Calculated properties

* Ti2MoMn3 (space group No. 123), (110) face, slab thickness = 6.2 Å: DFT-r2SCAN (remark: doubtful) work function 4.54 eV